Simulation summary

[r2SCAN+U] BaMgVF6 [No. 4]: volumetric mass density = 4.37 g/cm³, energy above the lowest-energy combination of other phases = 75 meV/atom
[r2SCAN+rVV10] LaOsP [No. 129]: magnetization M = 0.00 μB per atom